Relaxed structures from a DFT study of Ti on Si's site at the C core of the 90° Shockley partial in SiC (F-43m)

They can include metastable forms and reference structures, such as a clean host or a free molecule. Learned potentials proposed many of the starting structures, and made any amorphous part.

The defect in the dipole's cell (C288Si287Ti, charge -1, net moment 0.9 μB), relaxed in r2SCAN:
576
Lattice="15.0888 -15.1411 0.0158 16.9147 15.1411 -0.0209 0 0 12.3218" pbc="T T T"
C 15.709 -12.928 0.014
Si 17.458 -12.285 0.014
C 12.052 -10.416 0.015
C 17.393 -10.399 0.009
Si 13.833 -9.778 0.013
C 8.44 -7.878 0.017
C 13.82 -7.885 0.008
Si 15.604 -7.254 0.006
C 15.641 -5.366 0.004
Si 22.687 -4.795 0.015
Si 6.602 -4.694 0.012
C 22.731 -2.915 0.013
C 27.839 -2.917 0.002
C 6.527 -2.803 0.007
Si 2.879 -2.197 0.012
Si 14.032 -2.199 0.001
C 2.623 -0.309 0.032
C 14.294 -0.315 0.001
Si 0.821 0.321 0.004
Si 6.054 0.36 0.018
C 16.279 2.211 -0.005
C 27.262 2.167 0.008
Si 29.041 2.83 0
Si 12.827 2.896 -0.002
C 18.155 4.734 -0.002
C 23.547 4.683 0.026
C 12.868 4.763 0.002
Si 25.347 5.337 0.005
Si 14.631 5.375 0
Si 19.95 5.354 0.003
C 9.338 7.24 -0.007
C 14.637 7.255 0.002
C 19.968 7.253 0.001
Si 11.103 7.849 0.014
Si 16.403 7.884 -0.003
Si 21.756 7.888 0.007
C 11.078 9.713 0.04
C 16.366 9.77 -0.007
C 21.732 9.79 -0.003
Si 12.824 10.354 0.001
Si 18.13 10.406 -0.008
C 18.035 12.296 -0.015
Si 14.466 12.904 -0.012
Si 24.49 -2.343 0.144
Si 10.917 0.497 0.137
Si 23.536 2.756 0.058
C 24.988 -0.529 0.531
C 26.44 -0.511 1.217
Si 8.818 0.503 1.166
C 9.41 -2.733 1.449
C 20.03 -10.368 1.53
Si 16.504 -9.772 1.549
C 11.128 -7.886 1.549
C 16.488 -7.886 1.546
C 21.773 -7.884 1.535
Si 12.927 -7.253 1.55
Si 18.257 -7.25 1.543
Si 23.543 -7.296 1.546
C 12.964 -5.354 1.548
C 18.287 -5.371 1.541
C 7.549 -5.296 1.549
Si 20.059 -4.754 1.542
Si 9.368 -4.661 1.51
Si 14.769 -4.729 1.545
C 20.142 -2.871 1.535
C 14.877 -2.839 1.546
Si 21.913 -2.274 1.547
Si 26.934 -2.329 1.535
Si 11.339 -2.152 1.525
Si 16.692 -2.204 1.537
C 22.158 -0.384 1.485
C 16.935 -0.318 1.523
Si 18.758 0.31 1.494
Si 30.198 0.303 1.523
C 3.261 2.227 1.536
C 13.649 2.219 1.539
C 18.961 2.2 1.525
C 8.45 2.318 1.466
Si 15.428 2.848 1.537
Si 20.792 2.804 1.529
Si 4.983 2.903 1.518
Si 10.203 2.945 1.523
C 15.497 4.737 1.539
C 20.847 4.71 1.54
C 26.237 4.676 1.537
C 10.22 4.794 1.536
Si 6.696 5.4 1.506
Si 11.991 5.379 1.541
Si 17.277 5.366 1.538
C 17.292 7.258 1.539
C 22.667 7.253 1.549
Si 13.748 7.872 1.543
Si 19.072 7.89 1.54
C 13.714 9.751 1.543
C 19.042 9.787 1.536
Si 15.467 10.389 1.532
Si 20.823 10.43 1.536
C 15.38 12.269 1.52
Si 17.117 12.926 1.523
C 16.91 14.819 1.514
C 13.049 -12.941 1.556
Si 14.813 -12.297 1.556
C 14.736 -10.408 1.552
Si 11.127 -9.802 1.555
Si 7.543 -7.229 1.56
C 23.535 -5.45 1.553
Si 25.283 -4.842 1.616
C 3.827 -2.813 1.557
Si 5.613 -2.145 1.57
C 5.34 -0.257 1.614
C 11.759 -0.299 1.589
Si 3.485 0.342 1.566
Si 13.504 0.327 1.558
C 24.377 2.103 1.647
Si 26.254 2.736 1.557
Si 22.653 5.329 1.566
C 11.989 7.244 1.552
C 25.242 -3.001 1.697
Si 23.91 0.225 1.844
C 9.095 -0.277 2.893
Ti 27.427 0.229 2.889
Si 8.603 -2.105 3.022
C 29.422 -0.381 3.049
Si 21.333 0.269 3.014
Si 7.58 2.946 3.014
C 7.58 4.801 3.041
C 15.715 -12.93 3.095
Si 17.465 -12.287 3.096
C 12.052 -10.417 3.095
C 17.394 -10.404 3.088
Si 13.834 -9.779 3.091
Si 19.148 -9.76 3.081
C 8.44 -7.88 3.098
C 13.822 -7.887 3.088
C 19.129 -7.889 3.082
Si 15.605 -7.255 3.085
Si 20.892 -7.274 3.078
Si 10.235 -7.229 3.086
C 15.642 -5.367 3.084
C 20.9 -5.417 3.081
C 10.256 -5.303 3.072
Si 22.664 -4.846 3.087
Si 12.08 -4.704 3.087
Si 17.427 -4.733 3.081
Si 6.654 -4.637 3.095
C 22.671 -3.019 3.083
C 27.853 -2.879 3.088
C 12.164 -2.806 3.095
C 17.531 -2.848 3.077
C 6.647 -2.669 3.093
Si 2.871 -2.199 3.091
Si 14.024 -2.192 3.089
Si 19.318 -2.223 3.073
C 2.631 -0.308 3.091
C 14.298 -0.31 3.109
C 19.542 -0.335 3.053
Si 0.831 0.319 3.079
Si 10.869 0.346 3.09
Si 16.104 0.321 3.082
C 11.017 2.238 3.058
C 16.286 2.211 3.075
C 21.656 2.157 3.092
C 27.22 2.24 3.089
C 5.823 2.351 3.069
Si 18.086 2.84 3.07
Si 29.035 2.823 3.076
Si 12.793 2.853 3.074
C 12.848 4.735 3.08
C 18.16 4.735 3.075
C 23.545 4.681 3.126
Si 25.348 5.334 3.09
Si 9.344 5.399 3.071
Si 14.621 5.362 3.079
Si 19.957 5.357 3.08
C 14.63 7.245 3.081
C 9.338 7.253 3.079
C 19.977 7.265 3.079
Si 11.108 7.849 3.097
Si 16.398 7.88 3.079
Si 21.771 7.905 3.085
C 11.09 9.704 3.121
C 16.362 9.767 3.076
C 21.763 9.829 3.077
Si 12.826 10.366 3.085
Si 18.127 10.405 3.075
C 18.03 12.294 3.067
Si 14.5 12.903 3.062
Si 6.017 0.5 3.217
Si 23.528 2.756 3.18
Si 24.352 -2.347 3.257
C 23.848 -0.513 3.72
Si 8.11 0.509 4.25
C 22.305 -0.501 4.396
C 8.439 2.32 4.549
C 13.045 -12.941 4.634
Si 14.812 -12.3 4.635
C 14.735 -10.41 4.632
C 20.029 -10.364 4.63
Si 11.145 -9.776 4.635
Si 16.503 -9.773 4.629
C 11.138 -7.871 4.626
C 16.486 -7.888 4.626
C 21.777 -7.88 4.618
Si 18.256 -7.253 4.622
Si 23.546 -7.283 4.634
Si 7.542 -7.229 4.639
Si 12.933 -7.247 4.626
C 12.969 -5.353 4.622
C 18.284 -5.376 4.622
C 23.543 -5.427 4.639
C 7.549 -5.299 4.634
Si 20.056 -4.765 4.619
Si 9.365 -4.663 4.624
Si 14.772 -4.729 4.624
C 20.132 -2.892 4.616
C 3.81 -2.832 4.626
C 14.883 -2.843 4.622
C 9.403 -2.735 4.62
Si 21.901 -2.327 4.605
Si 26.965 -2.272 4.632
Si 16.694 -2.204 4.618
Si 5.578 -2.146 4.63
C 26.728 -0.394 4.6
C 16.937 -0.319 4.618
Si 13.439 0.338 4.644
Si 18.737 0.315 4.599
Si 30.191 0.303 4.594
C 3.255 2.228 4.625
C 13.638 2.221 4.618
C 18.948 2.206 4.613
Si 15.425 2.845 4.614
Si 20.772 2.821 4.617
Si 26.329 2.83 4.65
Si 4.98 2.909 4.621
Si 10.197 2.9 4.597
C 15.495 4.735 4.618
C 20.839 4.721 4.625
C 26.27 4.729 4.635
C 10.216 4.767 4.606
Si 22.645 5.341 4.647
Si 6.699 5.4 4.592
Si 11.985 5.369 4.622
Si 17.276 5.363 4.616
C 11.987 7.237 4.633
C 17.291 7.255 4.618
C 22.664 7.26 4.63
Si 13.748 7.868 4.622
Si 19.071 7.885 4.619
C 13.716 9.746 4.621
C 19.039 9.78 4.614
Si 15.468 10.39 4.618
Si 20.817 10.421 4.615
C 15.381 12.273 4.613
Si 17.12 12.929 4.611
C 16.922 14.823 4.608
Si 25.3 -4.824 4.677
C 25.28 -2.971 4.729
Si 11.297 -2.154 4.651
C 5.167 -0.283 4.684
C 11.577 -0.269 4.693
Si 3.423 0.334 4.651
C 24.552 2.148 4.741
Si 24.981 0.27 4.951
C 7.827 -0.283 5.961
Si 21.505 0.262 6.04
Si 19.33 -2.219 6.148
Si 8.323 -2.138 6.095
C 19.63 -0.338 6.096
C 29.37 -0.341 6.139
Si 16.092 0.323 6.149
Si 27.575 0.271 6.098
C 21.686 2.16 6.133
C 5.875 2.256 6.146
Si 7.59 2.933 6.102
C 7.579 4.79 6.127
Si 9.345 5.386 6.145
Si 14.476 12.905 6.147
C 15.713 -12.927 6.179
Si 17.461 -12.284 6.177
C 12.053 -10.414 6.175
C 17.395 -10.397 6.17
Si 13.835 -9.777 6.173
Si 19.147 -9.741 6.163
C 8.439 -7.874 6.182
C 13.821 -7.884 6.169
C 19.135 -7.869 6.162
Si 15.605 -7.253 6.167
Si 20.904 -7.253 6.159
Si 10.238 -7.238 6.167
C 15.641 -5.365 6.165
C 20.925 -5.381 6.163
C 10.27 -5.327 6.152
Si 22.697 -4.785 6.178
Si 6.602 -4.694 6.174
Si 12.09 -4.714 6.163
Si 17.427 -4.733 6.162
C 22.751 -2.9 6.177
C 27.849 -2.917 6.166
C 6.526 -2.802 6.169
C 12.194 -2.825 6.161
C 17.534 -2.845 6.158
Si 2.88 -2.197 6.177
Si 14.032 -2.199 6.161
C 2.628 -0.309 6.203
C 14.294 -0.315 6.162
Si 0.828 0.322 6.18
Si 6.054 0.361 6.179
C 16.279 2.212 6.156
C 27.265 2.164 6.173
C 11.073 2.344 6.152
Si 18.079 2.842 6.152
Si 23.536 2.762 6.224
Si 29.044 2.831 6.161
Si 12.827 2.896 6.158
C 18.154 4.734 6.159
C 23.546 4.687 6.19
C 12.868 4.764 6.163
Si 25.345 5.343 6.172
Si 14.631 5.376 6.16
Si 19.95 5.354 6.163
C 9.34 7.241 6.154
C 14.636 7.256 6.162
C 19.967 7.254 6.162
Si 11.104 7.851 6.175
Si 16.403 7.884 6.16
Si 21.756 7.888 6.168
C 11.081 9.715 6.201
C 16.366 9.77 6.159
C 21.732 9.791 6.158
Si 12.828 10.355 6.162
Si 18.131 10.406 6.156
C 18.037 12.295 6.153
Si 24.521 -2.32 6.323
Si 10.917 0.497 6.298
C 25.052 -0.496 6.769
Si 8.818 0.503 7.327
C 26.585 -0.491 7.484
C 9.41 -2.733 7.611
C 22.161 -0.381 7.639
C 8.45 2.318 7.626
C 13.053 -12.936 7.715
Si 14.815 -12.295 7.717
C 14.737 -10.407 7.713
C 20.031 -10.367 7.692
Si 11.128 -9.802 7.716
Si 16.504 -9.77 7.71
C 11.128 -7.886 7.71
C 16.489 -7.885 7.706
C 21.774 -7.883 7.696
Si 12.927 -7.253 7.71
Si 23.545 -7.294 7.707
Si 7.543 -7.226 7.722
Si 18.258 -7.249 7.703
C 12.964 -5.354 7.708
C 18.288 -5.37 7.702
C 23.54 -5.447 7.714
C 7.549 -5.295 7.711
Si 20.061 -4.752 7.702
Si 9.368 -4.66 7.671
Si 14.769 -4.729 7.705
C 20.144 -2.869 7.695
C 3.828 -2.814 7.721
C 14.876 -2.838 7.706
Si 21.916 -2.271 7.705
Si 26.963 -2.328 7.713
Si 11.339 -2.152 7.686
Si 16.691 -2.204 7.697
Si 5.614 -2.144 7.732
C 11.759 -0.299 7.75
C 16.934 -0.318 7.683
Si 3.488 0.343 7.732
Si 13.504 0.327 7.718
Si 18.756 0.311 7.654
Si 30.179 0.311 7.684
C 3.263 2.229 7.699
C 13.649 2.22 7.699
C 18.96 2.2 7.685
Si 26.263 2.733 7.716
Si 15.427 2.848 7.698
Si 20.79 2.805 7.69
Si 4.984 2.904 7.679
Si 10.203 2.945 7.684
C 15.497 4.737 7.7
C 20.846 4.711 7.702
C 26.24 4.671 7.703
C 10.22 4.794 7.697
Si 22.651 5.332 7.728
Si 6.697 5.402 7.667
Si 11.991 5.379 7.702
Si 17.277 5.366 7.699
C 11.989 7.243 7.713
C 17.292 7.258 7.701
C 22.666 7.255 7.711
Si 13.749 7.871 7.705
Si 19.073 7.889 7.701
C 13.714 9.749 7.706
C 19.043 9.786 7.699
Si 15.464 10.393 7.698
Si 20.823 10.43 7.698
C 15.373 12.279 7.689
Si 17.112 12.929 7.689
C 16.893 14.82 7.688
Si 25.289 -4.84 7.779
C 5.342 -0.257 7.778
C 24.378 2.111 7.813
C 25.262 -2.996 7.865
Si 23.905 0.235 8.02
C 9.095 -0.277 9.054
Si 27.398 0.268 9.121
C 17.394 -10.403 9.25
Si 19.148 -9.76 9.242
C 13.82 -7.889 9.248
C 19.129 -7.889 9.242
Si 15.604 -7.256 9.246
Si 20.892 -7.274 9.238
Si 10.235 -7.23 9.247
C 15.641 -5.368 9.244
C 20.899 -5.418 9.242
C 10.256 -5.303 9.233
Si 22.664 -4.848 9.246
Si 12.08 -4.705 9.248
Si 17.426 -4.734 9.241
C 22.67 -3.022 9.241
C 17.53 -2.849 9.237
Si 14.024 -2.192 9.25
Si 19.317 -2.223 9.232
Si 8.603 -2.105 9.183
C 19.541 -0.335 9.212
C 29.277 -0.337 9.181
Si 0.823 0.322 9.24
Si 16.104 0.321 9.243
Si 21.331 0.268 9.172
C 11.017 2.237 9.219
C 16.286 2.211 9.236
C 27.24 2.166 9.228
C 5.824 2.351 9.231
Si 18.086 2.839 9.231
Si 29.03 2.82 9.227
Si 7.581 2.946 9.175
Si 12.793 2.852 9.235
C 12.848 4.735 9.241
C 18.16 4.734 9.237
C 7.58 4.801 9.202
Si 25.348 5.332 9.249
Si 9.343 5.397 9.232
Si 14.621 5.361 9.24
Si 19.956 5.357 9.241
C 14.63 7.244 9.243
C 9.337 7.251 9.239
C 19.977 7.264 9.24
Si 16.398 7.88 9.24
Si 21.771 7.905 9.246
C 16.361 9.769 9.238
C 21.764 9.829 9.238
Si 18.126 10.405 9.236
C 18.027 12.295 9.23
Si 14.463 12.915 9.22
C 15.715 -12.928 9.256
Si 17.465 -12.286 9.257
C 12.048 -10.422 9.254
Si 13.832 -9.782 9.251
C 8.44 -7.881 9.259
Si 6.654 -4.636 9.256
C 27.845 -2.903 9.26
C 12.164 -2.807 9.256
C 6.647 -2.669 9.255
Si 2.869 -2.199 9.253
C 2.626 -0.308 9.254
C 14.298 -0.31 9.27
Si 10.87 0.346 9.251
C 21.655 2.157 9.252
Si 23.525 2.761 9.341
C 23.543 4.685 9.288
Si 11.107 7.845 9.258
C 11.089 9.697 9.283
Si 12.825 10.357 9.251
Si 24.349 -2.35 9.412
Si 6.02 0.501 9.378
C 23.833 -0.517 9.858
Si 8.111 0.509 10.412
C 22.298 -0.506 10.554
C 26.72 -0.379 10.695
Si 30.146 0.308 10.745
C 8.44 2.32 10.71
C 13.035 -12.94 10.791
Si 14.807 -12.301 10.794
C 14.732 -10.412 10.793
C 20.028 -10.364 10.791
Si 11.146 -9.781 10.794
Si 16.501 -9.774 10.79
C 11.137 -7.875 10.787
C 16.484 -7.889 10.787
C 21.775 -7.882 10.779
Si 18.254 -7.255 10.783
Si 23.544 -7.286 10.794
Si 7.542 -7.229 10.799
Si 12.932 -7.248 10.787
C 12.969 -5.354 10.783
C 18.281 -5.377 10.782
C 23.539 -5.432 10.8
C 7.549 -5.3 10.795
Si 20.053 -4.768 10.779
Si 25.296 -4.831 10.835
Si 9.365 -4.664 10.785
Si 14.772 -4.73 10.785
C 20.126 -2.894 10.775
C 3.81 -2.832 10.786
C 14.883 -2.843 10.783
C 9.403 -2.735 10.781
Si 21.894 -2.333 10.762
Si 26.951 -2.272 10.787
Si 11.297 -2.155 10.812
Si 16.694 -2.205 10.778
Si 5.579 -2.146 10.791
C 5.168 -0.283 10.843
C 16.938 -0.32 10.779
Si 3.424 0.334 10.809
Si 13.439 0.338 10.805
Si 18.737 0.314 10.76
C 3.255 2.228 10.786
C 13.638 2.221 10.779
C 18.948 2.205 10.774
Si 15.425 2.845 10.775
Si 20.771 2.819 10.778
Si 26.331 2.81 10.798
Si 4.979 2.909 10.782
Si 10.197 2.899 10.758
C 15.494 4.735 10.779
C 20.839 4.721 10.786
C 26.274 4.713 10.784
C 10.216 4.766 10.767
Si 22.644 5.342 10.808
Si 6.698 5.399 10.753
Si 11.985 5.368 10.784
Si 17.276 5.362 10.777
C 11.987 7.234 10.795
C 17.291 7.254 10.779
C 22.663 7.26 10.791
Si 13.748 7.865 10.784
Si 19.071 7.884 10.78
C 13.715 9.741 10.785
C 19.039 9.779 10.775
Si 15.462 10.394 10.776
Si 20.817 10.421 10.776
C 15.367 12.286 10.767
Si 17.11 12.93 10.767
C 16.886 14.823 10.753
C 25.27 -2.98 10.886
C 11.577 -0.27 10.854
C 24.549 2.14 10.893
Si 24.96 0.253 11.077
C 7.828 -0.284 12.122
Si 21.505 0.258 12.203
Si 27.537 0.272 12.23
Si 19.145 -9.744 12.324
C 19.132 -7.872 12.323
Si 20.9 -7.257 12.32
Si 10.239 -7.24 12.327
C 20.918 -5.387 12.323
C 10.27 -5.329 12.313
Si 12.09 -4.715 12.324
Si 17.426 -4.734 12.323
C 12.194 -2.825 12.322
C 17.533 -2.846 12.319
Si 19.329 -2.221 12.309
Si 8.323 -2.138 12.255
C 19.63 -0.34 12.258
C 29.343 -0.341 12.307
Si 16.093 0.322 12.31
C 21.686 2.157 12.293
C 5.875 2.256 12.307
C 11.073 2.344 12.313
Si 18.08 2.841 12.313
Si 7.59 2.933 12.263
C 7.578 4.789 12.288
Si 9.345 5.385 12.306
